Sc3C2I (No. 164) by DFT-r2SCAN (remark: without LO-TO splitting) -> ω_max(Γ) 586 1/cm